Computed values

Au1 Mn2 Ru1 Sb2 [#115], under uniaxial strain of +3% in the [110] direction | HSE06 hybrid DFT | magnetic moment per atom 1.3 Bohr magnetons per atom
Mo4 Re1 S9 Te1 [#8], -0.8% isotropic strain within the (001) plane | HSE03 | magnetic moment per atom 0.0 Bohr magnetons per atom
Br2 Cu1 [#205] | DFT (PBEsol) (remark: doubtful) | magnetic moment per atom 0.1 Bohr magnetons per atom
C$_{6}$H$_{6}$Cl$_{6}$FeO$_{9}$Ru$_{2}$ [#2] | HSE06 hybrid DFT | magnetic moment per atom 0.1 Bohr magnetons per atom
Al6 Nb1 Ru2 [#69] | DFT (PBEsol) | magnetic moment per atom 0.1 Bohr magnetons per atom
TiMnFe2Ir2Al2 [P-4m2], P-4m2 order with 67% unlike pairs | r2SCAN meta-GGA (remark: doubtful: the cells may be in different spin or electronic states, so their differences needn't come from the stated change) | magnetic moment per atom 0.9 Bohr magnetons per atom
Au1 Ni1 Pd6 [#123], spin-polarized, FM | WC (remark: doubtful) | magnetic moment per atom 0.2 Bohr magnetons per atom
Al1 Bi2 Fe1 O6 [#123] | WC | magnetic moment per atom 0.4 Bohr magnetons per atom
Ca2MnSbO6 [C2/m], +2.4% shear strain between [001] and [010] | r²SCAN+rVV10 (remark: not the ground state) | magnetic moment per atom 0.4 Bohr magnetons per atom
FeS [P-6m2], on the lattice of TiS | DFT-LDA | magnetic moment per atom 1.3 Bohr magnetons per atom
Mn3ZnC2 [P63/mmc], spins alternating (11-20) planes | AM05 | magnetic moment per atom 0.0 Bohr magnetons per atom
Co2AgAl [P4/mmm] | r2SCAN meta-GGA | magnetic moment per atom 0.7 Bohr magnetons per atom